{"compound": "OH-terminated α-cristobalite SiO2(101) with 4.9 single Si-OH groups per nm²", "system": "band of the O-H stretch of weakly hydrogen-bonded OH bonded to Si (the higher in wavenumber of 2 such; 2 modes per cell) at the reacting site before the step O-SiMe3* + MoO2Cl2 → O-MoO2Cl* + SiMe3Cl (earlier: SiMe3(NMe2) binds at O-H and loses NMe2 as HNMe2), cell area 1.6 nm²", "method": "GGA-PBEsol", "mean length of the bonds involved in the stretch [Å]": 0.980}